gas-phase reaction Zr(NHiPr)(NMe2)3 → ZrH(NMe2)3 + HN=CMe2 by r2SCAN-D4//PBE0-D3(BJ) (remark: not checked against measurements; the saddle lies below the separated products) → enthalpy of activation at 298 K (one step) 139.1 kJ mol⁻¹